At the r2SCAN+rVV10 level, CaCoSi [P4/nmm] shows a formation enthalpy of -0.48 eV atom⁻¹.
According to r²SCAN, RhF2 [P21/c] has a maximum atomic magnetic moment μ_max of 0.71 Bohr magnetons, a spontaneous magnetization of 0.00 T and a FM stabilisation energy against the most favourable competing order of -9.1 meV per magnetic atom.